DFT results

Within r²SCAN, a (11-20) slab of VGaO2 (R-3m, no. 166) (5.5 Å film) is found to have a work function Φ of 4.21 eV.

Within r2SCAN+SOC, a (101) slab of Mg4IrCu (P4/mmm, no. 123) (9.1 Å film) is found to have a work function Φ of 3.18 eV.